First-principles data

With DD-RSH-CAM, we obtain for K_Ga in ordered Ga₀.₇₅Al₀.₂₅P (P-43m) (chemically ordered alloy) a nearest-neighbour K–P distance, charge state -2 of 2.81 Å and an off-centre displacement of the K atom at charge -2 of 0.68 Å.